Simulation summary

Calculations on tricarbonyl(trimethylenemethane)ruthenium adsorbed on a full inhibitor layer of butanethiol (bound by BuSH + F* → C4H9S* + HF; 4.2 per nm²) on amorphous HfO2 with 6.7 F per nm² (1.19 nm² cell, gas at 10 Pa) with transition-state theory on r2SCAN+rVV10 (remark: not checked against measurements; one patch of a glass that a learned potential made; the slab has a lower form; with estimated vibrations) yield a common logarithm of the fraction of sites occupied by the intact molecule at equilibrium at 250 °C, disregarding reactions of -7.8.